Q: What does HSE06 hybrid DFT give for Li on Mg's site next to N on O's site in MgO in Fm-3m (charge -1, spin 1/2, about C4v symmetry, nucleus: Mg with 5 O at 2.08 to 2.15 Å and 1 N at 2.10 Å, 2.1 Å from the atom with the most spin, mean of 4 alike) (remark: the isotropic part lacks core polarization)?
A: The ²⁵Mg principal hyperfine coupling constant of smallest magnitude is 3.31 MHz, the intermediate-magnitude principal value of the ²⁵Mg hyperfine tensor is 3.84 MHz and the principal value of A(²⁵Mg) with the greatest magnitude is 3.95 MHz.

Q: What does HSE06 hybrid DFT give for the Mg_Al–Mg_Al pair in α-alumina in R-3c (charge -1, spin 1/2, about C1 symmetry, nucleus: Mg with 6 O at 1.91 to 2.29 Å, part of the defect, 2.29 Å from the atom with the most spin) (remark: the isotropic part lacks core polarization)?
A: The ²⁵Mg principal hyperfine coupling constant of smallest magnitude is 1.48 MHz, the intermediate-magnitude principal value of the ²⁵Mg hyperfine tensor is 2.82 MHz and the principal value of A(²⁵Mg) with the greatest magnitude is 2.84 MHz.